Simulation summary

Crystal, Case, Method, Remark, Result
gas-phase formation of Mo(C₂H₅)Cl₃ and Zn(C₂H₅)Cl from MoCl₄ and Zn(C₂H₅)₂ via ligand exchange, -, ωB97M-V//ωB97X-D3(BJ), not checked against measurements, ΔH_rxn at 298 K -70.0 kJ/mol; Gibbs free energy of reaction at 100 °C and 1 bar -74.6 kJ/mol; Gibbs free energy of reaction at 200 °C and 1 bar -75.9 kJ/mol; Gibbs free energy of reaction at 300 °C and 1 bar -77.4 kJ/mol; Gibbs free energy of reaction at 400 °C and 1 bar -78.8 kJ/mol
α-cristobalite SiO2(101) with 4.9 single silanols per nm², "reaction O-H* + PO(OMe)3 → O-PO(OMe)2* + MeOH (first ligand exchange), 1.63 nm² cell", ωB97M-V//r2SCAN+rVV10 with a CCSD(T) cluster correction, not checked against measurements, "E_ads before reaction (negative = bound) -1.19 eV; reaction energy with both reactants and products at infinite separation -0.66 eV; E_rxn with the gaseous product still adsorbed, relative to the separated reactants -1.11 eV; energy needed to release the adsorbed product into the gas phase 0.45 eV"